amorphous InGaZnO4 generated with a cooling rate of 3 K/ps, H atom (neighbours Ga at 1.54 Å (which has 3 O); nearest O at 2.37 and 2.49 Å) at an O vacancy holding one H (charge -1; as H on metal; the missing O was bonded to 2 Ga and 1 Zn; nearest metals Ga at 1.6 Å, Zn at 1.7 Å, Ga at 2.1 Å, Ga at 3.1 Å and Zn at 3.5 Å) by LAK on r2SCAN geometries (remark: such values missed their lab check, which had only other elements; a learned potential made the glass; it may ionize in a larger cell; metals trap two of the electrons, and in HSE06 such forms are almost never as stable as charge +1) => NQCC C_Q for ²H 0.080 MHz, quadrupole asymmetry parameter η 0.12